Calculated properties

Crystal, Space group, System, Theory, Remark, Result
formation of Ga(CH₃CH)(C₂H₅)₂ and HF from Ga(C₂H₅)₃ and a free F atom via gas-phase abstraction, -, -, ωB97M-V//ωB97X-D3(BJ), -, reaction enthalpy ΔH_r (298 K) -169.5 kJ mol⁻¹; reaction free energy ΔG at 100 °C and 1 bar -179.2 kJ mol⁻¹; reaction free energy ΔG at 200 °C and 1 bar -182.1 kJ mol⁻¹; reaction free energy ΔG at 300 °C and 1 bar -185.0 kJ mol⁻¹; reaction free energy ΔG at 400 °C and 1 bar -187.9 kJ mol⁻¹
3C-CSi, -, "aluminum–aluminum complex (Al_{Si}–Al_{Si}), 3C polytype, charge -1, spin 1/2, about C2v symmetry, nucleus: Si with 4 C at 1.83 to 1.89 Å, 1.83 Å from the atom with the most spin, mean of 2 alike", PBEsol on HSE06 geometries, -, atomic spin population (Voronoi partitioning) 0.005 electrons
"tetragonal P42/nmc HfO₂ with Ba and Nb substituting 6.25% and 12.5% of the cations, respectively", -, "no applied stress, one SQS realization with cell contents Hf₂₆Nb₄Ba₂O₆₄", PBEsol, "the same calculation in r2SCAN+rVV10 missed its lab check; the tetragonal cell is distorted, and is tetragonal only on average", energy relative to the polar orthorhombic Pca2_1 phase 10.3 meV per formula unit
HfO₄Zr, Pc, "nitrogen–nitrogen complex (N_{O}–N_{O}), polar orthorhombic phase, Hf and Zr in alternate (001) planes, charge +1, spin 1/2, on the O site with 1 Hf and 2 Zr at a mean 2.11 Å and the O site with 1 Hf and 2 Zr at a mean 2.11 Å, about C1 symmetry, nucleus: O with 2 Hf at 2.13 to 2.25 Å and 2 Zr at 2.13 to 2.26 Å, 3.13 Å from the atom with the most spin", r2SCAN on HSE06 geometries, in a test radical the isotropic part was over 25% off the all-electron value, ¹⁷O Fermi contact term -4.68 MHz; anisotropic ¹⁷O hyperfine coupling constant b (A∥ = a + 2b) -1.80 MHz
Pd in place of one Ti atom 2.2 Å below the Ti(0001) surface, -, -, rev-vdW-DF2, "magnetic, but relaxed without spin", signed vertical distance of Pd above the clean slab's top atoms -2.38 angstrom; Pd off-centering distance 0.24 angstrom; distance between Pd and the closest Ti atom 2.66 angstrom; net Bader charge of Pd -1.84 e; maximum displacement of the host atoms 0.32 angstrom
NTa, P6̄m2, "(101̄0) cleavage through a layer of substitutional O on N sites, WC-type structure, 2.95 O per nm² or 1 per 4 primitive cells of the plane, neutral cell, cut between atomic planes 1.70 Å apart, with N outermost on one side and Ta on the other, with O in the crystal before cleaving", r2SCAN, r2SCAN probably overstates the clean faces' magnetism, O Bader charge -1.32 e; d_min(O-Ta) 2.25 angstrom; sheet-normal dilatation 0.00 angstrom
gas-phase dissociation Te(NH2)(OtBu)⁺ → Te(OtBu)⁺ + NH2, -, -, ωB97M-V//ωB97X-D3(BJ), not checked against measurements, dissociation energy (T = 0 K) 2.75 eV
surface reaction MoI₄* + SiI₃* → MoI₃* + SiI₄* on an Si-terminated (101̄1) slab of hexagonal MoSi₂, -, -, RPBE//rev-vdW-DF2, this method puts whole depositions too far uphill; the surface itself rearranges; an adsorbate has partly split, "reaction energy relative to isolated adsorbed species, without coadsorbate interactions 0.29 eV"
Sb2Te3, -, "recoiling Sb atom, tetradymite structure, bonded to 6 Te, 140-atom cell at 0 K, at r2SCAN+rVV10's lattice, kicked along [-0.84 1 -0.16 -0.28], 14° from pointing at a bonded neighbour, on a line that passes 0.8 Å from the Te atom 3.1 Å ahead, one trajectory after a recoil of 10.9 eV", r2SCAN molecular dynamics, -, instantaneous KE of the primary recoil (t = 80.01 fs) 0.63 eV; instantaneous KE of the primary recoil (t = 119.51 fs) 0.12 eV; instantaneous KE of the primary recoil (t = 174.31 fs) 0.18 eV; instantaneous KE of the primary recoil (t = 255.75 fs) 0.82 eV; instantaneous KE of the primary recoil (t = 383.25 fs) 0.02 eV; instantaneous KE of the primary recoil (t = 578.25 fs) 0.12 eV
entrance-channel complex of the gas-phase Zr(NH₂)Cl₃ + NH₃ → Zr(NH₂)₂Cl₂ + HCl protolysis, -, spin-zero state, ωB97M-V//ωB97X-D3(BJ), not checked against measurements, H − H(separated reactants) at 298 K -88.7 kJ mol⁻¹
amorphous oxide of In and Ga in the atomic ratio 1:1, -, "H atom (neighbours Ga at 1.64 Å (which has 4 O), In at 2.09 Å (5 O); nearest O at 2.48 and 2.54 Å) at an O vacancy with one H 3.3 Å away (charge -1; as H on metal; the missing O was bonded to 1 In and 2 Ga; the metals nearest to the vacant site are In at 1.5 Å, Ga at 1.7 Å, Ga at 2.7 Å, Ga at 3.5 Å and In at 3.7 Å)", r2SCAN, "such values missed their lab check, which had only other elements; a learned potential made the glass; metals trap two of the electrons, and in HSE06 such forms are almost never as stable as charge +1", NQCC C_Q for ²H 0.068 MHz; EFG asymmetry parameter η 0.16
gas-phase abstraction Ti(CH3)2Cp2 + O → Ti(CH2)(CH3)Cp2 + OH, -, -, PW6B95-D3(BJ)//ωB97X-D3(BJ), the same calculation in ωB97M-V missed its lab check on transition metals' reaction enthalpies, reaction enthalpy ΔH_r (298 K) -26.5 kJ mol⁻¹
interstitial H in amorphous In2O3 (in cells of 150 atoms), -, 150-atom sample no. 2, HSE06, a learned potential made the glass; not checked against measurements; the RPA puts such levels lower in energy, "(+1/-1) transition level below the conduction band minimum (most stable site for each charge state, hydride only for charge -1) -1.51 eV; E_CBM − ε(+1/-1), each charge state in its own ground-state site -1.38 eV"
a-SiO₂ surface with an areal OH density of 4.1 × 10¹⁴ cm⁻², -, "reaction O-H* + O-SiMe(OMe)2* → (O)2SiMe(OMe)* + MeOH (later ligand exchange; following O-H* + SiMe(OMe)3 → O-SiMe(OMe)2* + MeOH; the grafted Si is bonded to one O of the surface), cell area 1.45 nm²", HSE06-D3(BJ)//r2SCAN+rVV10, r2SCAN+rVV10 missed its lab check on barriers; one patch of a glass that a learned potential made, activation energy 1.33 eV; back-reaction barrier from the surface-bound products 0.98 eV
amorphous indium gallium zinc oxide with an atomic ratio of In:Ga:Zn = 1:3:6, -, "O atom (bonded to 2 In and 2 Zn; 2.66 Å from the defect) at an O vacancy holding two H (charge 0; as two H on metals; the missing O was bonded to 3 In and 1 Zn; nearest metals Zn at 2.3 Å, In at 2.3 Å, In at 2.4 Å, In at 2.5 Å and In at 3.0 Å)", r2SCAN, such values missed their lab check; a learned potential made the glass, C_Q(¹⁷O) 3.23 MHz; EFG asymmetry parameter η 0.29
Al₂O₃-covered GaN(0001), -, Ga atom (bonded to 1 H at 1.64 Å and 3 N at 1.94 to 1.97 Å; bonded to the added H; 0.9 Å into the GaN from the interface at the Ga face (0001) of GaN) at an O vacancy with added 2 H (charge 0; 0.7 Å into the amorphous Al2O3 from the interface at the Ga face (0001) of GaN) in a stack, PBEsol ΔSCF on HSE06 geometries, atoms' shifts narrowly missed their lab check; one small model of the interface; the glass has partly ordered, "E_B(Ga 2p) − ⟨E_B⟩(Ga 2p inside defect-free GaN) 0.05 eV; gallium 2p chemical shift excluding final-state screening, referred to the average photoemission line inside the GaN without the defect 0.04 eV; screening part of ΔBE(Ga 2p) vs. avg. BE inside defect-free GaN 0.01 eV"
hafnon (HfO₄Si), -, "gold-on-hafnium substitution (Au_{Hf}), using elemental reference phases for the atomic chemical potentials", rev-vdW-DF2 with HSE06 band edges, not checked against measurements, energy of defect formation with the Fermi level at the gap centre 12.40 eV; stable charge state q at midgap E_F -2 e
alpha-Al₂O₃, R3̄c, "hafnium–fluorine complex (Hf_{Al}–F_{O}), charge +1, spin 1/2, about C1 symmetry, nucleus: O with 4 Al at 1.88 to 2.04 Å, 3.03 Å from the atom with the most spin", r2SCAN on HSE06 geometries, in a test radical the isotropic part was over 25% off the all-electron value, ¹⁷O Fermi contact term -35.1 MHz; anisotropic ¹⁷O hyperfine coupling constant b (A∥ = a + 2b) -3.09 MHz
AlAs, F4̄3m, "under (110)[001] shear, all other stress components relaxed", HSE06 on r2SCAN geometries, the same calculation in r2SCAN missed its lab check, ideal shear strength τ_max (estimated at the strain where the r2SCAN stress peaks) 15.9 GPa
the reaction HCHO* → HCO* + H* on Al-terminated Ni2Al3(10-11), -, -, RPBE//rev-vdW-DF2, not checked against measurements, "reaction energy relative to isolated adsorbed species, without coadsorbate interactions -0.06 eV"
baddeleyite-type HfO₂, -, "copper–magnesium complex (Cuᵢ–Mg_{Hf}), charge +2, spin 1/2, about C1 symmetry, nucleus: O with 3 Hf at 2.03 to 2.19 Å, 2.72 Å from the atom with the most spin", DD-PBE0 on HSE06 geometries, -, ¹⁷O Fermi contact term -8.65 MHz; anisotropic ¹⁷O hyperfine coupling constant b (A∥ = a + 2b) -9.28 MHz; e²qQ/h for ¹⁷O -0.86 MHz; atomic spin population (Voronoi partitioning) 0.052 electrons
reaction Ru(EtCp)(dmpd)* + O* → Ru(dmpd)* + cyclo[C(CH2CH3)CHCH(O)CHCH]* on Ru(10-11), -, "dmpd: 2,4-dimethylpentadienyl", harmonic transition-state theory on r2SCAN+rVV10//rev-vdW-DF2, "the same calculation in rev-vdW-DF2 missed its lab check on barriers; only an estimate, as no saddle converged", "log₁₀(k_1/s⁻¹), forward step, per site with θ = 1 for each adsorbed reactant, T = 200 °C -2.6; log₁₀(k_1/s⁻¹), forward step, per site with θ = 1 for each adsorbed reactant, T = 300 °C 0.2; log₁₀(k_1/s⁻¹), forward step, per site with θ = 1 for each adsorbed reactant, T = 400 °C 2.1; log10 of the backward rate constant in site⁻¹ s⁻¹ at 300 °C and unit coverages -19.9"
clean nickel (111) surface, -, "ordered monolayer of the amine C4H11N (R-NH2 → RNH2*, R = butyl), 4.81 × 10¹⁴ molecules/cm², 1 per cell", BEEF-vdW on rev-vdW-DF2 geometries, this kind of calculation missed its lab check; such changes were mostly too negative, coating-induced work function change -3.06 eV
amorphous indium gallium zinc oxide with an atomic ratio of In:Ga:Zn = 10:1:1, -, "O atom (bonded to 4 In; 3.74 Å from the defect) at an O vacancy holding one H (charge +1; as H on metal; the missing O was bonded to 1 In, 1 Ga and 1 Zn; nearest metals Ga at 1.8 Å, Zn at 2.0 Å, In at 2.2 Å, In at 3.3 Å and In at 3.7 Å)", HSE06 on r2SCAN geometries, such values missed their lab check; a learned potential made the glass; the structure isn't a minimum in HSE06, C_Q(¹⁷O) 2.80 MHz